Calculated properties

1. amorphous LaAlO3, one Ne atom: rev-vdW-DF2 on r²SCAN+rVV10 geometries (remark: not checked against measurements; a learned potential made the glass; in some cells the top is approximate, as no saddle converged, or a structure isn't fully relaxed, or a lower site may be missing) median percolation barrier for diffusion through 5 glass cells, each measured from its deepest site 1.57 eV
2. vitreous GeSe₂, one CO molecule, single-cell bottleneck, center-to-nearest-atom distance 2.44 Å in the pristine glass, closest approach 2.56 Å between C and Se: rev-vdW-DF2 on r²SCAN+rVV10 geometries (remark: not checked against measurements; a learned potential made the glass; a lower path may be missing; counted from a lower form of the glass) diffusion barrier (highest point on the lowest-barrier path through the glass, relative to the lowest-energy site) 1.02 eV
3. vitreous TiSi₂O₆, one He atom, at one cell's bottleneck, in a ring of 2 Ti, 4 Si and 6 O atoms, centred 2 Å from the nearest atom of the undisturbed glass, closest contact He to O 2.32 Å: r²SCAN on r²SCAN+rVV10 geometries (remark: not checked against measurements; a learned potential made the glass; counted from a lower form of the glass) diffusion barrier (highest point on the lowest-barrier path through the glass, relative to the lowest-energy site) 0.31 eV
4. vitreous WO₃, one Ar atom, single-cell bottleneck, center-to-nearest-atom distance 3.4 Å in the pristine glass, closest approach 3.40 Å between Ar and O: rev-vdW-DF2 on r²SCAN+rVV10 geometries (remark: not checked against measurements; a learned potential made the glass; its cells are open ones, with large voids; one of the path's saddles is unconfirmed, so the barrier may be too low; counted from a lower form of the glass) diffusion barrier (highest point on the lowest-barrier path through the glass, relative to the lowest-energy site) 0.11 eV
5. amorphous Si₂₈B₂₄N₅₄C₈H₁₀ cell representing SiBCN with 8 at.% H, one Xe atom: r²SCAN on r²SCAN+rVV10 geometries (remark: not checked against measurements; the glass is a bond-switching model; in some cells counted from a lower form of the glass, or what the saddle joins is unconfirmed, or a structure isn't fully relaxed, or the barrier is only a lower bound for its path, or one of the path's saddles is unconfirmed, so the barrier may be too low) median percolation barrier for diffusion through 5 glass cells, each measured from its deepest site 3.70 eV
6. vitreous Al₃O₃N, one triplet O2 molecule, single-cell bottleneck, center-to-nearest-atom distance 1.4 Å in the pristine glass, closest approach 2.03 Å between O and Al: r²SCAN+rVV10 (remark: not checked against measurements; a learned potential made the glass; bonds of the glass change; the search can miss sites where the gas takes an electron or reacts; for the intact gas, which may also react with the glass; the gas reacts beyond the saddle; the gas is partly an ion, which semilocal DFT favours; some of the gas's spin passes to the glass; another electronic state may be lower) diffusion barrier (highest point on the lowest-barrier path through the glass, relative to the lowest-energy site) 3.08 eV
7. vitreous As₂Se₃, one NH3 molecule, single-cell bottleneck, center-to-nearest-atom distance 2.09 Å in the pristine glass, closest approach 2.48 Å between N and As: r²SCAN+rVV10 (remark: not checked against measurements; a learned potential made the glass; a lower path may be missing; counted from a lower form of the glass) diffusion barrier (highest point on the lowest-barrier path through the glass, relative to the lowest-energy site) 0.73 eV
8. vitreous La₂Si₂O₇, one N2 molecule, at one cell's bottleneck, in a ring of 2 La, 3 Si and 5 O atoms, centred 0.7 Å from the nearest atom of the undisturbed glass, closest contact N to O 2.47 Å: rev-vdW-DF2 on r²SCAN+rVV10 geometries (remark: not checked against measurements; a learned potential made the glass; bonds of the glass change; a lower site may be missing) diffusion barrier (highest point on the lowest-barrier path through the glass, relative to the lowest-energy site) 2.28 eV